First-principles data

| Crystal | Space group | Case | Functional | Remark | Result |
|---|---|---|---|---|---|
| P_Si at the (114)[1-10] symmetric tilt grain boundary in C11b WSi2 | - | Si substitutional site, 1.7 Å off the boundary plane, 1 solute/0.82 nm² | r²SCAN | not checked against measurements | solute binding energy relative to a substitutional site in bulk WSi2, negative if bound -0.40 eV |
| the reaction CCHCH(O)CHCCC* → CCHCH(O)CHCC* + C* on Ru(10-11) | - | - | harmonic transition-state theory on optB88-vdW//rev-vdW-DF2 | the same calculation in rev-vdW-DF2 missed its lab check on barriers | decadic logarithm of the forward rate coefficient in s⁻¹ at 200 °C -1.7; decadic logarithm of the forward rate coefficient in s⁻¹ at 300 °C 0.9; decadic logarithm of the forward rate coefficient in s⁻¹ at 400 °C 2.8; log10 of the reverse reaction rate per site in s⁻¹ at unit coverages and 300 °C -5.9 |
| polar orthorhombic Hf0.5Zr0.5O2 (space group 29) with cation-site Gd at 12.5% and compensating O vacancies on 3.12% of the O sublattice | - | zero stress, single Hf14Zr14Gd4O62 SQS, single domain, axis 1 ∥ long axis, axis 3 ∥ P (fluorite reference) | r²SCAN+rVV10 | not checked against measurements | piezoelectric tensor component d33 -1.5 pm/V; piezoelectric tensor component d31 2.1 pm/V; piezoelectric tensor component d32 -3.4 pm/V; piezoelectric tensor component d15 3.9 pm/V; piezoelectric tensor component d24 9.9 pm/V; thin-film piezoelectric coefficient d33,f along c, substrate-clamped -2.07 pm/V |
| a-SiO2 (4.1 OH/nm²) | - | reaction AcOH → OAc* + H* (by O-H scission, opening one of the surface's Si-O bonds; AcOH = acetic acid), lateral cell area 1.45 nm², under 10 Pa of gas | transition-state theory on rev-vdW-DF2//r²SCAN+rVV10 | this method missed its lab check on sticking probabilities; a lower path may exist; one patch of a glass that a learned potential made; the product can fall back, so it assumes a further step that takes 1 s; the slab has a lower form; with estimated vibrations | log10 of the site-normalized net reaction rate in s⁻¹ at 150 °C, with competing channels neglected -7.0; log10 of the site-normalized net reaction rate in s⁻¹ at 250 °C, with competing channels neglected -8.2; log10 of the site-normalized net reaction rate in s⁻¹ at 350 °C, with competing channels neglected -9.2; log10 of the site-normalized net reaction rate in s⁻¹ at 450 °C, with competing channels neglected -9.9 |
| (010)-oriented NiSi (Pnma axes, b shortest) with 10.6 hydrogen atoms per square nanometer adsorbed on its previously bare surface | - | lateral cell area of 1.13 nm² | r²SCAN+rVV10 | a rebuilt layer, which a real surface needn't reach; the starting surface has a lower form | back bonds broken per computational cell 4 |
| an O vacancy with added NH near the interface of amorphous Al2O3 on amorphous InGaZnO4 | - | 0.4 Å into the amorphous Al2O3 from interface 2 | HISS | one site in one model; a metastable level in HSE06; the passivant doesn't stay bonded at the defect; includes a wider rearrangement of the stack; an unsure charge correction; the same calculation in HSE06 missed its lab check | (+3/+2) charge transition level above the VBM of amorphous InGaZnO4 3.19 eV |
| Ta(HBr)NBr3* decomposition to TaNBr3* and HBr* over the N-terminated (10-11) facet of epsilon-TaN | - | - | harmonic transition-state theory on rev-vdW-DF2 | this method missed its lab check on barriers; the saddle has no imaginary mode on a rigid slab | decadic logarithm of the forward rate coefficient in s⁻¹ at 200 °C 6.9; decadic logarithm of the forward rate coefficient in s⁻¹ at 300 °C 8.0; decadic logarithm of the forward rate coefficient in s⁻¹ at 400 °C 8.7; log10 of the reverse reaction rate per site in s⁻¹ at unit coverages and 300 °C -0.7 |
| GaN | - | F-for-N substitution, charge +1, spin 1/2, about Cs symmetry, nucleus: F with 3 Ga at 2.05 to 2.07 Å, part of the defect, 2.67 Å from the atom with the most spin | r²SCAN on HSE06 geometries | this charge is never the stable one; in a test radical the isotropic part was over 25% off the all-electron value | ¹⁹F isotropic hyperfine interaction A_iso 1415 MHz; ¹⁹F dipolar hyperfine coupling T (A∥ = A_iso + 2T) 88.7 MHz |
| bare wurtzite ZnO(10-10) | - | surface O atom (bonded to 3 Zn, and to Mo of the adsorbate; 0.1 Å above the adsorbate-free surface's top heavy atom; O-Zn 2.00 to 2.10 Å, O-adsorbate Mo 2.10 Å) beside the adsorbed product of the step MoO2Cl2 → MoO2Cl* + Cl*, coverage 0.75 per nm² | r²SCAN ΔSCF on r²SCAN+rVV10 geometries | its lab check passed, but had no case like this; the product may have lower forms | BE(O 1s) relative to E_vac of the surface prior to adsorption (single-line experimental calibration) 535.82 eV; O 1s core-level shift with respect to the substrate line 0.35 eV; ΔBE_initial(O 1s) vs. substrate peak 0.48 eV; final-state contribution to the O 1s core-level shift relative to the substrate peak -0.13 eV |
| In2O3 (Ia-3) doped with scandium to 9.5×10²⁰ cm⁻³ (3.12% of the indium sites) | - | periodic supercell, dopant charge state q = 0, site next to 6 O, undoped r2SCAN cell parameters, site point group 2, SOC not included | TASK on r²SCAN geometries | not checked against measurements; another form is close in energy, and other methods may prefer it | Ω_cell × rms electron–dopant matrix element M_kk′ for k and k′ 0.62 Å⁻¹ apart at 1.21 eV from the band edge 60 eV Å³ |
| bare m-HfO2(-111) surface | - | surface Hf atom (bonded to 6 O, and to O of the adsorbate; 1.3 Å below the adsorbate-free surface's top heavy atom; one of 2 alike) beside reacted HCOOH (split into CHO2 (on Hf) and H (on O)), at a coverage of 0.76/nm² | r²SCAN+rVV10 | other products may be lower | minimum Hf–O bond length 2.05 Å; longest Hf-O bond distance 2.22 Å; interatomic distance of the Hf-O bond (substrate to adsorbate) 2.17 Å |
| gas-phase dissociative electron attachment e⁻ + BMe2(NMe3) → BMe(NMe3) + CH3⁻ | - | - | B2GP-PLYP-D3(BJ)//ωB97X-D3(BJ) | not checked against measurements | thermodynamic energy threshold E_thr at 0 K 3.73 eV |
| bare CoSi2(111) slab whose topmost trilayer is Si–Co–Si | - | C atom (bonded to 3 H and N; one of 6 alike) of intact adsorbed ZrCp(NMe2)3, at a coverage of 0.91/nm² | PBEsol ΔSCF on r²SCAN+rVV10 geometries | not checked against measurements | C 1s core-level shift with respect to C bound to 3 H and N in gaseous ZrCp(NMe2)3 after adding the adsorbate-free surface's work function -0.22 eV |
| 1,3-dimethylimidazol-2-ylidene adsorbed on 4H-SiC(0001), with one OH on each top Si atom | - | non-dissociative adsorption, θ = 1.02 nm⁻² | r²SCAN+rVV10 | an idealized termination; at best metastable, as a reacted form is lower in r2SCAN+rVV10 | distortion energy of the surface on adsorption 0.55 eV; energy cost of distorting the adsorbate from its free geometry to its adsorbed geometry 0.04 eV; interaction energy (E_int) of the distorted fragments, adsorbate and surface -1.35 eV; E_c^nl contribution to E_ads -0.37 eV |
| H-transfer step from adsorbed CH2CCH2 to the Mo(321) surface, CH2CCH2* → CH2CCH* + H* | - | - | harmonic transition-state theory on r²SCAN+rVV10//rev-vdW-DF2 | the same calculation in rev-vdW-DF2 missed its lab check on barriers | decadic logarithm of the forward rate coefficient in s⁻¹ at 200 °C 10.5; decadic logarithm of the forward rate coefficient in s⁻¹ at 300 °C 11.0; decadic logarithm of the forward rate coefficient in s⁻¹ at 400 °C 11.3; log10 of the reverse reaction rate per site in s⁻¹ at unit coverages and 300 °C 2.9; log10 of the reactive sticking probability at 300 °C 0.0 |
| bare (111)-oriented copper surface | - | C atom (in CO; bonded to O, and to 3 Cu of the surface) of the adsorbed product of the step Mo(CO)6 → Mo(CO)5* + CO*, at a coverage of 1.14/nm² | r²SCAN on r²SCAN+rVV10 geometries | the product may have lower forms | Bader charge on C in the ground state 0.72 e; final-state partial charge on C from Bader analysis, including the charge of the core hole 0.03 e; screening electrons gained by the adsorbate with the core hole (Bader count, which overstates charge transfer) 1.17 |
| LaCoAl4 | Pmma | structure optimized with r2SCAN, axes chosen so that a > c > b | GGA-PBEsol | - | Sharvin conductance per unit area through the (001) plane 0.137 ×10¹⁵ S/m²; Sharvin conductance per unit area through the (100) plane 0.127 ×10¹⁵ S/m²; Sharvin conductance per unit area through the (010) plane 0.107 ×10¹⁵ S/m²; Sharvin conductance per unit area through the (110) plane 0.119 ×10¹⁵ S/m²; Sharvin conductance per unit area through the (101) plane 0.142 ×10¹⁵ S/m²; Sharvin conductance per unit area through the (011) plane 0.121 ×10¹⁵ S/m² |
| In-Ga-Zn oxide (amorphous, 2:1:3 metal atomic ratio) | - | O atom (bonded to 2 In and 2 Zn; 2.43 Å from the defect) at interstitial H (charge +1; as a hydroxyl; nearest metals Zn at 2.5 Å, In at 2.7 Å, In at 2.7 Å, In at 2.7 Å and Zn at 2.9 Å) | r²SCAN | such values missed their lab check; a learned potential made the glass; includes a lasting rearrangement of the glass | C_Q(¹⁷O) 2.81 MHz; quadrupolar asymmetry parameter η_Q 0.70 |
| non-crystalline InGaZnO4 formed by cooling at 270 kelvin per picosecond | - | Ga atom (bonded to 4 O; 3.25 Å from the defect) at an O vacancy holding two H (charge 0; as two H on metals; the missing O was bonded to 2 In, 1 Ga and 1 Zn; nearest metals Ga at 1.8 Å, In at 2.2 Å, In at 2.3 Å, Zn at 2.3 Å and In at 3.6 Å) | r²SCAN | such values missed their lab check; a learned potential made the glass | C_Q(⁷¹Ga) 16.4 MHz; quadrupolar asymmetry parameter η_Q 0.46 |
| solid CoCl2 | R-3m | etch reaction CoCl2(s) + 2 CH3CN(g) → CoCl2(CH3CN)2(g) | RPBE//r²SCAN+rVV10 | only r2SCAN+rVV10 has a lab check's verdict | net reaction energy per atom removed -0.52 eV |
| clean Si(001)-2×1 | - | band of the Ge-H stretch of GeH bonded to Ge and two Si (one mode per cell) at the reacting site after the step PH3(g) → PH2* + H* (at the two atoms of one dimer (bare Ge and bare Ge)), 2.4 nm² cell | GGA-PBEsol | the product may have lower forms | mean bond distance of the stretching bonds 1.546 Å |
| YAl3N4 | Cm | Co-for-Y substitution, alloy with ordered site occupancies | r²SCAN | this charge state isn't settled | nearest-neighbor Co-N distance (charge state +1) 1.82 Å; Co off-site displacement, q = +1 0.03 Å |
| PtAl | P213 | - | PBEsol on rescaled r²SCAN geometries | not checked against measurements | bulk Sharvin conductance per unit area in the [1-21] direction at 300 K 0.207 ×10¹⁵ S/m² |
| the aqueous cleavage of the Zn-O bond of Zn(OH)(H2O)2-OSn(OH)3 (a cluster model of an oxide of In, Ga, Zn or Sn, such as IGZO or ITO) by water | - | 3 further explicit waters, in pure water, hydrolysis | ωB97M-V/SMD//B3LYP-D4 | this method missed its lab check; the change with temperature is unreliable; the metal has fewer neighbors than in many solids, so may react far more easily than its film; the metal may hold too few waters; ωB97M-V's barriers on metals are below measured ones; forms with a further bridge, which can be much lower, were left out | overall free-energy barrier ΔG‡ (80 °C, largest climb from the reactants or any earlier minimum) 25.1 kJ/mol; log₁₀(k_TST/s⁻¹) per bond (pure H₂O, 80 °C) 9.2; overall free-energy barrier ΔG‡ (160 °C, largest climb from the reactants or any earlier minimum) 26.4 kJ/mol; log₁₀(k_TST/s⁻¹) per bond (pure H₂O, 160 °C) 9.8 |